rev-vdW-DF2 gives Co(0001) with adsorbed CH3NCH a shortest C–Co bond length between adsorbate and surface of 1.88 angstrom, a shortest N–Co bond length between adsorbate and surface of 1.95 angstrom, a r(C–H) within the adsorbate of 1.10 angstrom and a d_max(C-N) within the adsorbate of 1.47 angstrom.
rev-vdW-DF2 gives CH3N(C)CH2 adsorbed on Al/Co-terminated CoAl(110) a shortest C–Co bond length between adsorbate and surface of 1.77 angstrom, a shortest C–Al bond length between adsorbate and surface of 2.45 angstrom, a d_max(C-N) within the adsorbate of 1.46 angstrom and a r(C–H) within the adsorbate of 1.10 angstrom.
rev-vdW-DF2 gives CH3NC(CH3)NCH on the Co/Si-terminated (100) surface of CoSi a shortest C–Co bond length between adsorbate and surface of 1.83 angstrom, a shortest N–Si bond length between adsorbate and surface of 1.84 angstrom, a shortest N–Co bond length between adsorbate and surface of 1.98 angstrom, a d_max(C-N) within the adsorbate of 1.46 angstrom and a C-C bond length of the adsorbed species of 1.50 angstrom.